Calculated properties

Within PBEsol+DMFT, TiNi$_7$ (Fm$\bar{3}$m, cubic) is found to have a maximum dynamically screened moment of a d shell in the paramagnetic state of 0.257 Bohr magnetons and a highest instantaneous on-site magnetic moment of the d electrons of 1.613 Bohr magnetons.
The (0001) facet of Fe$_3$Pt (P6$_3$/mmc, hexagonal) (t$_{film}$ = 10.6 Å) was studied in PBEsol+DMFT, where its maximum dynamically screened moment of a d shell in the paramagnetic state equals 2.674 Bohr magnetons and its highest instantaneous on-site magnetic moment of the d electrons equals 2.858 Bohr magnetons.
Pt$_3$Ni$_4$ (R3m, rhombohedral) was studied in PBEsol+DMFT, where its maximum dynamically screened moment of a d shell in the paramagnetic state equals 0.473 Bohr magnetons and its highest instantaneous on-site magnetic moment of the d electrons equals 1.068 Bohr magnetons.
The Cl$_{C}$ defect (site 1 of 4) in Ta$_7$NbC$_8$ (R$\bar{3}$m, rhombohedral) (dopant: Cl, 12.5%) was studied in PBEsol+DMFT, where its maximum dynamically screened moment of a d shell in the paramagnetic state equals 0.000 Bohr magnetons and its highest instantaneous on-site magnetic moment of the d electrons equals 1.665 Bohr magnetons.
Within PBEsol+DMFT, Pd$_7$Cu (Fm$\bar{3}$m, cubic) is found to have a maximum dynamically screened moment of a d shell in the paramagnetic state of 0.109 Bohr magnetons and a highest instantaneous on-site magnetic moment of the d electrons of 0.703 Bohr magnetons.
The (110) facet of MnRuIrGe (F$\bar{4}$3m, cubic) (t$_{film}$ = 4.2 Å) was studied in PBEsol+DMFT, where its maximum dynamically screened moment of a d shell in the paramagnetic state equals 3.850 Bohr magnetons and its highest instantaneous on-site magnetic moment of the d electrons equals 3.966 Bohr magnetons.
Within PBEsol+DMFT, the neutral V$_{Ru}$ defect (site 1 of 2) in Ca$_2$Ru$_2$O$_7$ (Imma, orthorhombic) (periodic cell with 44 atoms) is found to have a maximum dynamically screened moment of a d shell in the paramagnetic state of 2.194 Bohr magnetons and a highest instantaneous on-site magnetic moment of the d electrons of 2.565 Bohr magnetons.
The (100) facet of Mo$_2$CoNi (I4/mmm, tetragonal) (t$_{film}$ = 3.7 Å) was studied in PBEsol+DMFT, where its maximum dynamically screened moment of a d shell in the paramagnetic state equals 0.242 Bohr magnetons, its highest instantaneous on-site magnetic moment of the d electrons equals 1.833 Bohr magnetons and its mass enhancement m*/m equals 1.351.
Within PBEsol+DMFT, the (100) surface of Sc3Pd2 (P4/mbm) (3.6 Å film) is found to have a maximum dynamically screened moment of a d shell in the paramagnetic state of 0.002 Bohr magnetons, a highest instantaneous on-site magnetic moment of the d electrons of 0.758 Bohr magnetons and a mass enhancement m*/m of 1.003.
Ti$_{12}$CuNi$_3$ (I4/mmm, tetragonal) was studied in PBEsol+DMFT, where its maximum dynamically screened moment of a d shell in the paramagnetic state equals 0.180 Bohr magnetons, its highest instantaneous on-site magnetic moment of the d electrons equals 1.674 Bohr magnetons and its mass enhancement m*/m equals 1.232.
The (0001) surface of Fe3Ni (R-3m) (4.0 Å film) was studied in PBEsol+DMFT, where its maximum dynamically screened moment of a d shell in the paramagnetic state equals 2.753 Bohr magnetons and its highest instantaneous on-site magnetic moment of the d electrons equals 2.890 Bohr magnetons.
IrNi$_6$Cu (P4/mmm, tetragonal) was studied in PBEsol+DMFT, where its maximum dynamically screened moment of a d shell in the paramagnetic state equals 0.304 Bohr magnetons and its highest instantaneous on-site magnetic moment of the d electrons equals 1.049 Bohr magnetons.